## Cd2AlIn3O8 [R-3m]
DFT (PBEsol) results
polycrystalline transverse sound velocity: 2.795 km s⁻¹
Debye temperature from elastic wave velocities: 397.8 K

## hexagonal Sc2TeS [No. 194], ε_biax = -1.2% in the (0001) plane
r2SCAN meta-GGA results
perpendicular strain ε_⊥ along the (0001) normal: 0.928 %

## tetragonal CaTiN2 [No. 129]
r2SCAN meta-GGA results
lowest zone-centre optic mode frequency (negative when imaginary): 129.1 1/cm

## BaHfV2O8 [P-3m1], +1% biaxial strain in the (10-10) plane
r2SCAN meta-GGA results
remark: without LO-TO splitting
highest phonon wavenumber at q = 0 (without LO–TO splitting): 986 1/cm

## hexagonal Ti3Ir2NiAl3 [No. 189], ε_biax = +4.5% in the (0001) plane
DFT (PBEsol) results
cell volume per atom: 15.2 Å³ per atom

## cubic MnZrF6, under biaxial strain of +1% in the (001) plane, other dimensions fixed
HSE06 hybrid DFT results
theoretical energy band gap: 5.84 eV

## KAlSi [P63/mmc]
PBEsol on HSE06 bands+SOC results
directionally averaged electron mobility at 300 K: 201.0 cm2/V·s
μ_e,ab (300 K): 256.0 cm2/V·s
c-axis electron mobility at 300 K: 90.96 cm2/V·s
300 K hole mobility μ_p, avg. over crystal directions: 36.48 cm2/V·s
mobility of holes parallel to the basal plane at T = 300 K: 52.93 cm2/V·s
μ_h,c (300 K): 3.583 cm2/V·s

## RbKTl2Cu4Te4 [C2/m]
HSE06 hybrid DFT results
theoretical energy band gap: 1.21 eV

## monoclinic CuSe2O5 [No. 15]
r2SCAN+D3(BJ) results
remark: not the ground state
formation energy: -0.78 eV per atom

## hexagonal HfZrCGe [No. 187]
r2SCAN meta-GGA results
ρ_ab (phonon-limited, 300 K): 29.32 micro-ohm cm
c-axis electron-phonon resistivity at 300 K: 54.73 micro-ohm cm
electron-phonon coupling parameter: 0.512
electron MFP at 300 K: 5.253 nm

## tetragonal CuAgCdSiTe4 [No. 82]
HISS results
theoretical minimum direct band gap: 1.495 eV

## monoclinic Y3LuO8 [No. 8]
r2SCAN+D3(BJ)-ATM results
m_e*: 1.34 m_e

## cubic Ba2ZrSnO6 [No. 225]
r2SCAN meta-GGA results
formation energy: -3.06 eV per atom

## trigonal NaMgTeI [No. 156]
r2SCAN meta-GGA results
remark: doubtful
reciprocal of the direction-averaged inverse hole effective mass: 0.511 m_e

## tetragonal AuCuIn2Te4 [No. 121]
optB88-vdW results
cell volume per atom: 33.3 Å³ per atom

## rhombohedral Al4PAs2Sb [No. 160], +2% uniaxial strain parallel to [0001]
SOGGA results
total energy per atom referenced to zero strain: 3.398 meV per atom
uniaxial normal stress (compression negative): 2.360 GPa

## ZrNiSi [C2/m]
HSE03 results
density of states within about 0.2 eV of the Fermi energy: 0.560 states/eV per atom

## tetragonal Cd5S4Te [No. 119]
DFT (PBEsol) results
remark: without LO-TO splitting
highest phonon wavenumber at q = 0 (without LO–TO splitting): 274 1/cm

## tetragonal MgHgSi2As4 [No. 82]
DFT (PBEsol) results
formation energy: -0.14 eV per atom

## rhombohedral CaNiCu2 [No. 160]
r2SCAN meta-GGA results
density of states within about 0.2 eV of the Fermi energy: 0.435 states/eV per atom
average Fermi velocity: 5.798 10⁵ m/s

## tetragonal Al5P3As2 [No. 119]
DFT (PBEsol) results
formation energy: -0.52 eV per atom

## orthorhombic Li2GeS3 [No. 44]
r2SCAN meta-GGA results
m_e*: 0.44 m_e

## cubic Pt6AuBi [No. 225]
r2SCAN meta-GGA results
density of states within about 0.2 eV of the Fermi energy: 0.817 states/eV per atom

## rhombohedral CaHfO3 [No. 148]
optB86b-vdW results
cell volume per atom: 13.4 Å³ per atom

## trigonal MgAs2O6 [No. 162]
SCAN0 results
theoretical energy band gap: 6.29 eV

## TaNb3CN [Cm]
OFR2 results
theoretical energy band gap: 0.00 eV

## trigonal Ag2CuAl3 [No. 156]
optB88-vdW results
cell volume per atom: 16.3 Å³ per atom

## tetragonal SrPtGe3 [No. 107], 5 GPa
DFT-LDA results
cell volume per atom: 18.8 Å³ per atom

## tetragonal CrRh [No. 123]
r2SCAN+rVV10 results
formation energy: 0.10 eV per atom

## cubic Sc3WO [No. 221]
r2SCAN meta-GGA results
cell volume per atom: 16.5 Å³ per atom

## monoclinic MgV2Te4 [No. 12]
DFT-LDA results
cell volume per atom: 24.5 Å³ per atom

## SrCaW2O8 [I-4]
r2SCAN+D3(BJ) results
formation energy: -2.89 eV per atom